Within DFT (r2SCAN), NaSmS2 (space group R-3m) (at T = 600 K) is found to have a median speed (heat carriers along the worst direction) of 1.9 km/s and a median lifetime (heat carriers along the worst direction) of 10 ps.

kermesite (antimony oxysulfide) (space group P-1) (at T = 300 K) was studied in r2SCAN+rVV10, where its median speed (heat carriers along the best direction) equals 1.8 km/s and its median lifetime (heat carriers along the best direction) equals 7.2 ps.